DFT results

An Ag_Cu center in YCu2O4 (C2/c, #15) (sublattice concentration 1/8) was studied in DFT-r2SCAN, where its lattice parameter a equals 8.125 Å, its b lattice parameter equals 9.629 Å, its lattice parameter c equals 5.686 Å, its ⟨dNN⟩ (dopant site, 4-fold coordination) equals 1.998 Å and its per-atom volume change ΔV/V0 equals 1.984 %. Within DFT-HSE06, a Hf_V center in wolframite-type indium vanadate (P2/c, #13) (sublattice concentration 1/4) is found to have a lattice parameter a of 4.790 Å, a b lattice parameter of 5.766 Å, a lattice parameter c of 5.004 Å, a ⟨dNN⟩ (dopant site, 6-fold coordination) of 2.079 Å and a per-atom volume change ΔV/V0 of 5.533 %. The (11-20) surface of MgLaPdAg (R3m) (7.0 Å film) was studied in DFT-HSE06, where its N(E) within ~0.2 eV of EF equals 0.277 states/eV per atom. A neutral Te interstitial in TaMo3Se4Te4 (P1) (24-atom cell, from the pure elements) was studied in optB88-vdW (remark: doubtful: it includes the strain energy of another functional's geometry), where its E_f equals 3.2 eV. A S_N center in Hf3Zr2C4N (R-3m, #166) (sublattice concentration 1/4) was studied in DFT-r2SCAN, where its lattice parameter a equals 3.311 Å, its lattice parameter c equals 40.51 Å, its ⟨dNN⟩ (dopant site, 6-fold coordination) equals 2.494 Å and its per-atom volume change ΔV/V0 equals 2.252 %. A neutral Zr vacancy in ZrTiSi (P31m) (27-atom cell, from the pure elements) was studied in DFT-r2SCAN, where its E_f equals 4.7 eV. V8Pt (I4/mmm, #139) was studied in MEAM (force field), where its B0 equals 167 GPa. P substituting for O in Li2O (P42/mnm) (1 in 8) was studied in DFT-HSE06, where its energy of substitution equals 6.1 eV. Within optB88-vdW, As substituting for Si (5-fold site) in SrPdSi3 (I4mm) (1 in 27) is found to have a N(E) within ~0.4 eV of EF of 0.324 states/eV per atom. Within rMS-RPBEl, Pd substituting for Ag in W4Ag (I4/m) (1 in 5) (remark: doubtful: it includes the strain energy of another functional's geometry) is found to have an energy of substitution of -1.2 eV. Within r2SCAN+SOC, Sc2InAlC (P4/mmm, #123) is found to have a N(E) within ~0.4 eV of EF of 0.232 states/eV per atom. Within v2-sregTM, an Ag_Cu× center in TiAgCu4 (F-43m, #216) (simulation box of 24 atoms) is found to have a N(E) within ~0.4 eV of EF of 0.598 states/eV per atom.